Calculated properties

| compound | space group | system | theory | remark | max. stable charge state q [e] | lowest value of q among the stable charge states [e] |
|---|---|---|---|---|---|---|
| ordered Mg0.5Zn0.5O | Pmc2_1, orthorhombic | copper substituting for zinc (CuZn), an ordered alloy | HSE | this method missed its lab check | 1 | -1 |